SrAuZn2Al (space group I4mm, no. 107) by r2SCAN meta-GGA => ω_p 5.34 eV, Fermi velocity v_F (rms) 7.03 ×10⁵ m/s, product of electrical resistivity ρ and carrier mean free path λ 13.4 ×10⁻¹⁶ Ω m², smallest intraband plasma frequency 5.34 eV, maximum plasma frequency 5.35 eV, resistivity × MFP along the best axis 12.5 ×10⁻¹⁶ Ω m²
Cs2Pb3 (space group C2/c) by r2SCAN meta-GGA => number of 5p electrons per cesium atom in filled states 5.9, occupied Cs 5p band centre relative to the VBM -10.37 eV, number of 6s electrons per lead atom in filled states 1.7, occupied Pb 6s band centre relative to the VBM -8.24 eV, number of 6p electrons per lead atom in filled states 2.7, occupied Pb 6p band centre relative to the VBM -1.83 eV